Simulation summary

LaYAu [#62] | PBEsol | mean linear thermal expansion coefficient at 300 K (full QHA, PBEsol): 14.3 ×10⁻⁶ K⁻¹ | PBEsol percentage of the other modes' thermal expansion cancelled at 300 K by phonons that stiffen on expansion: 0.0 %
CoTi2S4 [#227] | PBEsol | mean linear thermal expansion coefficient at 300 K (full QHA, PBEsol): 7.5 ×10⁻⁶ K⁻¹ | PBEsol percentage of the other modes' thermal expansion cancelled at 300 K by phonons that stiffen on expansion: 10 %
CsPaO3 [#221] | PBEsol, fully quasi-harmonic | mean linear thermal expansion coefficient at 300 K (full QHA, PBEsol): 7.7 ×10⁻⁶ K⁻¹
Li2BiSe2Br [#160] | PBEsol | mean linear thermal expansion coefficient at 300 K (full QHA, PBEsol): 21.0 ×10⁻⁶ K⁻¹ | PBEsol percentage of the other modes' thermal expansion cancelled at 300 K by phonons that stiffen on expansion: 6 % | adiabatic temperature rise per unit pressure at 300 K (PBEsol): 10.9 K/GPa
rock-salt YbS | PBEsol | mean linear thermal expansion coefficient at 300 K (full QHA, PBEsol): 14.3 ×10⁻⁶ K⁻¹ | PBEsol percentage of the other modes' thermal expansion cancelled at 300 K by phonons that stiffen on expansion: 0.0 %
Zr3C2 [Fddd] | PBEsol | mean linear thermal expansion coefficient at 300 K (full QHA, PBEsol): 5.0 ×10⁻⁶ K⁻¹ | PBEsol percentage of the other modes' thermal expansion cancelled at 300 K by phonons that stiffen on expansion: 0.0 %
zinc-blende ZnSe | PBEsol | mean linear thermal expansion coefficient at 300 K (full QHA, PBEsol): 7.7 ×10⁻⁶ K⁻¹ | PBEsol percentage of the other modes' thermal expansion cancelled at 300 K by phonons that stiffen on expansion: 21 %; vs expt.: linear thermal expansion coefficient = 7.1 10⁻⁶/K (300 K)
anti-Th3P4-type Pr4As3 | PBEsol | mean linear thermal expansion coefficient at 300 K (full QHA, PBEsol): 12.6 ×10⁻⁶ K⁻¹ | PBEsol percentage of the other modes' thermal expansion cancelled at 300 K by phonons that stiffen on expansion: 0.0 %